Calculated properties

When the point defect Mg$_{\mathrm{Ge}}$ in diamond-cubic Ge (q = -2) is calculated with PBEsol (remark: the host's gap nearly or wholly closes in this functional; sensitive to a small gap between the defect's levels), the harmonic magnesium–germanium stretch constant for the 4 closest germanium atoms is 6.3 eV/Å².